DFT results

| crystal | space group | system | theory | remark | substitution energy [eV] |
|---|---|---|---|---|---|
| W<sub>3</sub>MoS<sub>8</sub> | Imm2 | W-site Re (ReW) (site 1 of 2), 1 out of 6 | LDA | doubtful: it includes the strain energy of another functional's geometry | 1.7 |
| Zn<sub>2</sub>SSe | R3m | S-site Cl (ClS) (site 2 of 2), 1 out of 8 | PET-OMat-S+D3(BJ) (machine-learned potential) | - | 0.7 |
| ordered In₀.₅Al₀.₂₅Ga₀.₂₅P₀.₅As₀.₅ | Fmm2, no. 42 | iron incorporated on the aluminum sublattice (Fe_Al), sublattice concentration 1/4 | PET-OMat-S (machine-learned potential) | - | 1.9 |
| VLuS<sub>4</sub> | I4<sub>1</sub>/amd | vanadium-site Ti (Ti<sub>V</sub>), 1 out of 6 | AM05 | doubtful: it includes the strain energy of another functional's geometry | -0.4 |
| boron nitride | P-6m2 | N-site Si (SiN) (site 1 of 2), 1 out of 24 | MACE-MPA-0 (machine-learned potential) | doubtful: it includes the strain energy of another functional's geometry | 8.3 |
| WZrC | P3m1 | Zr-site Hf (HfZr), 1 out of 9 | LDA | doubtful: it includes the strain energy of another functional's geometry | -0.2 |
| Zn2SiO4 | I-42d | Sb substituting for Si, 1 in 4 | PET-OMat-S (machine-learned potential) | - | 5.8 |
| MoWSSe<sub>3</sub> | P3m1 | Mo-site In (InMo), 1 out of 4 | PBE | doubtful: it includes the strain energy of another functional's geometry | 4.6 |
| BST50 | Amm2 | Ti-site Ta (TaTi), 1 out of 6 | r2SCAN | doubtful | 0.7 |
| GaIn<sub>3</sub>O<sub>6</sub> | R3 | Ga-site Hg (HgGa), 1 out of 4 | LDA | - | 5.7 |
| rock-salt zirconium nitride | - | N-site F (FN), 1 out of 16 | r2SCAN | - | 0.3 |
| Hf3ZrS5Se3 | Pm | I substituting for S (site 3 of 5), 1 in 10 | PBE+D3(BJ) | - | 0.7 |
| TiAl | C2/m | Nb substituting for Ti, 1 in 18 | r2SCAN | - | 0.3 |
| GeSi2 | P3m1 | B substituting for Si (next to 4 Si), 1 in 36 | PET-MAD-S 1.6 (machine-learned potential) | - | 0.5 |
| Mn6Ni16P7 | Fm-3m | Cl substituting for P (site 1 of 2), 1 in 7 | PBEsol | - | 4.0 |
| GaAlW<sub>2</sub>B<sub>2</sub> | C2 | Al-site Pb (PbAl), 1 out of 5 | r2SCAN+SOC | doubtful: it includes the strain energy of another functional's geometry | 4.1 |
| SnSiGe<sub>2</sub> | P3m1 | Sn-site In (InSn), 1 out of 9 | MACE-MPA-0 (machine-learned potential) | - | 0.3 |
| SnSi<sub>3</sub> | R3 | Sn-site Al (AlSn) (site 3 of 3), 1 out of 6 | r2SCAN+rVV10 | doubtful: it includes the strain energy of another functional's geometry | 0.3 |
| hexagonal close-packed titanium | - | substitutional Mo impurity (MoTi), 1 out of 36 | AM05 | doubtful: it includes the strain energy of another functional's geometry | 0.7 |
| Hf3N4 | I41/amd | Al substituting for Hf (4-fold site), 1 in 12 | PBE | doubtful: it includes the strain energy of another functional's geometry | 3.2 |
| Ti<sub>2</sub>ZrN<sub>3</sub> | P-3m1 | Ti-site Sn (SnTi), 1 out of 8 | PBE | - | 6.5 |
| Ge<sub>3</sub>Si<sub>3</sub>N<sub>8</sub> | C2 | Si-site Ga (GaSi) (site 2 of 2), 1 out of 6 | MACE-MPA-0 (machine-learned potential) | - | 2.1 |
| Sn2PtSSe5 | P3m1 | As substituting for S, 1 in 4 | optB88-vdW | - | 0.6 |
| MoNbSe<sub>2</sub>Te<sub>2</sub> | P3m1 | Mo-site vanadium, 1 out of 4 | rev-vdW-DF2 | - | 0.0 |
| H4NF | P63mc | C substituting for N, 1 in 6 | LDA | doubtful | 5.3 |
| WZrPdS<sub>6</sub> | Cm | S-site Se (SeS) (site 3 of 6), 1 out of 18 | PBE+D3(BJ) | - | 0.3 |
| bixbyite In2O3 | Ia-3 | Sn substituting for In (site 2 of 2), 1 in 16 | PBEsol | doubtful | -0.1 |
| Se | P3121 | Bi substituting for Se, 1 in 27 | MACE-MPA-0+D3(BJ) (machine-learned potential) | doubtful: it relaxed to a cell whose proportions differ from the given one's by over 8% | -0.2 |
| NbTaO<sub>5</sub> | P2<sub>1</sub>/m | O-site P (PO) (next to 1 Nb and 1 Ta), 1 out of 20 | PBE | - | 6.2 |
| Al<sub>4</sub>PAs<sub>2</sub>Sb | P-42m | P-site Si (SiP), 1 out of 8 | r2SCAN | doubtful | 2.4 |
| Hf3TiC2N2 | P4mm | S substituting for N (next to 2 Hf and 4 Ti), 1 in 8 | SevenNet-0 (machine-learned potential) | - | 1.1 |
| Zr<sub>3</sub>HfO<sub>8</sub> | Amm2 | Zr-site Ta (TaZr) (site 1 of 2), 1 out of 6 | MACE-MPA-0 (machine-learned potential) | - | 1.6 |